## monoclinic Ca6SeS4 (space group C2/m)
SCAN0 results
remark: doubtful: it includes the strain energy of another functional's geometry
energy of mixing from Ca6S5 and Ca6Se5 in the C2/m structure: 4.017 meV/atom